DFT results

amorphous Al$_{2}$O$_{3}$ with 7.2 OH per 100 Å² of surface, reaction [C5H7O2]* + Hf(NMe2)4 → NMe2* + [C5H7O2]Hf(NMe2)3* (Hf(NMe2)4 = tetrakis(dimethylamido)hafnium) at a full inhibitor layer of acetylacetone (enol) (bound by Hacac + OH* → C5H7O2* + H2O; 3.6 per nm²), less one molecule per cell,, at a gas pressure of 10 Pa, in a 1.11 nm² simulation cell by transition-state theory on optB88-vdW//r²SCAN+rVV10 (remark: not checked against measurements; an unconfirmed saddle; one patch of a glass that a learned potential made; the slab has a lower form; with estimated vibrations) → log10(k/s⁻¹) from the adsorbed state at 250 °C -16.0
amorphous Si$_{3}$N$_{4}$, surface groups: 4.3 NH$_{2}$/nm² + 4.3 NH/nm², reaction N-H* + WCl5 → N-WCl4* + HCl at a full inhibitor layer of acetic acid (bound by AcOH + NH2* → C2H3O2* + NH3; 4.3 per nm²), at a gas pressure of 10 Pa, in a 1.16 nm² simulation cell by transition-state theory on rev-vdW-DF2//r²SCAN+rVV10 (remark: not checked against measurements; its edge-sharing tetrahedra may be unusually reactive; one patch of a glass that a learned potential made; the slab has a lower form; with estimated vibrations) → log10(k/s⁻¹) from the adsorbed state at 400 °C -1.4
bare Ru(0001), reaction [C5H9O2]* + Ru(EtCp)2 → EtCp* + [C5H9O2]Ru(EtCp)* (Ru(EtCp)2 = bis(ethylcyclopentadienyl)ruthenium) at a full inhibitor layer of pivalic acid (bound by tBuCOOH → C5H9O2* + ½ H2; 3.8 per nm²), 1.57 nm² cell, gas at 10 Pa by transition-state theory on optB88-vdW//r²SCAN+rVV10 (remark: not checked against measurements; from a constrained structure, not a true saddle; with estimated vibrations) → log10(k/s⁻¹) from the adsorbed state at 250 °C -39.7
methylated amorphous SiO2 (a model of SiOCH), with 2.8 Si-CH3 and 1.4 OH per nm², reaction [C4H9O3P]H* + Hf(NMe2)4 → [C4H9O3P]Hf(NMe2)3* + HNMe2 (Hf(NMe2)4 = tetrakis(dimethylamido)hafnium) at a full inhibitor layer of butylphosphonic acid (bound by BuPO3H2 + OH* → PC4H10O3* + H2O; 0.7 per nm²), 1.45 nm² cell, gas at 10 Pa by transition-state theory on HSE06-D3(BJ)//r²SCAN+rVV10 (remark: not checked against measurements; from a constrained structure, not a true saddle; one patch of a glass that a learned potential made; the slab may have a lower form; with estimated vibrations) → log10(k/s⁻¹) from the adsorbed state at 250 °C 12.1, log10(k$_{rev}$/s⁻¹) at 250 °C -2.7, log10 of the reaction probability at 250 °C -0.2
bare W(110) slab, reaction PhPO3H2 → C6H6O3P* + H* (by C-H scission; PhPO3H2 = phenylphosphonic acid), at a gas pressure of 10 Pa, in a 1.13 nm² simulation cell by transition-state theory on optB88-vdW//r²SCAN+rVV10 (remark: r2SCAN+rVV10 missed its lab check on sticking probabilities; with estimated vibrations) → log10(k/s⁻¹) from the adsorbed state at 250 °C 4.8
H-terminated Si(100)-(2×1), one H per surface dimer atom, reaction hexyne → C6H10* (in which the surface's Si-Si bond parts; hexyne = 3-hexyne), at a gas pressure of 10 Pa, in a 1.18 nm² simulation cell by transition-state theory on ωB97M-V//r²SCAN+rVV10 (remark: r2SCAN+rVV10 missed its lab check on sticking probabilities; with estimated vibrations) → log10(k/s⁻¹) from the adsorbed state at 250 °C -9.1
bare Cu(111) slab, reaction [C6H13S]* + Ru(EtCp)2 → EtCp* + [C6H13S]Ru(EtCp) (Ru(EtCp)2 = bis(ethylcyclopentadienyl)ruthenium) at a full inhibitor layer of hexanethiol (bound by HexSH → C6H13S* + ½ H2; 6.1 per nm²), at a gas pressure of 10 Pa, in a 1.48 nm² simulation cell by transition-state theory on rev-vdW-DF2//r²SCAN+rVV10 (remark: not checked against measurements; a structure isn't fully relaxed; an inhibitor lifts off the surface, over an unknown barrier; from a constrained structure, not a true saddle; its electronic state is in doubt; with estimated vibrations) → log10(k/s⁻¹) from the adsorbed state at 250 °C -49.3
amorphous HfO2 with 6.7 OH per nm², reaction SiMe3(NMe2) → SiMe3* + NMe2* (with further changes of bonds; SiMe3(NMe2) = (dimethylamino)trimethylsilane), 1.19 nm² cell, gas at 10 Pa by transition-state theory on optB88-vdW//r²SCAN+rVV10 (remark: r2SCAN+rVV10 missed its lab check on sticking probabilities; one patch of a glass that a learned potential made; with estimated vibrations) → log10(k/s⁻¹) from the adsorbed state at 250 °C -2.6